Simulation summary

Compound & Method & Remark & Δ$_{r}$E for separately adsorbed species [eV] \\
\hline
CH$_{3}$CO(a) → CH$_{3}$C(a) + O(a) on the Rh(100) facet & RPBE//rev-vdW-DF2 & not checked against measurements & 0.04 \\